DFT results

BaNiPtInGe in P4/nmm / r2SCAN / net magnetic moment μ 0.00 Bohr magnetons per atom
Ga2MoO6 in P42/mnm / r2SCAN+rVV10 / net magnetic moment μ 0.00 Bohr magnetons per atom
zircon (ZrSiO4) / r2SCAN / net magnetic moment μ 0.00 Bohr magnetons per atom
Sc13N15 in P4/nmm / r2SCAN / net magnetic moment μ 0.00 Bohr magnetons per atom
AuSc18Ga5O36 in P-1 / HSE06 / net magnetic moment μ 0.00 Bohr magnetons per atom
W3B2 in P4/mbm / r2SCAN / net magnetic moment μ 0.00 Bohr magnetons per atom
SrLa3Mn2Ta2O12 in P1 / r2SCAN / net magnetic moment μ 0.45 Bohr magnetons per atom
Sr2Hf3Te2 in I4/mmm / r2SCAN / net magnetic moment μ 0.00 Bohr magnetons per atom
nickel aluminate in P1 / r2SCAN+U / net magnetic moment μ 0.00 Bohr magnetons per atom
Mn2SnO6 in P42/mnm / r2SCAN / net magnetic moment μ 0.00 Bohr magnetons per atom
LiSr3Ca2YMg11N12 in Cm / r2SCAN / net magnetic moment μ 0.00 Bohr magnetons per atom
BaIr4Al5 in P4/nmm / r2SCAN+rVV10 (remark: the magnetic order is undecided) / net magnetic moment μ 0.04 Bohr magnetons per atom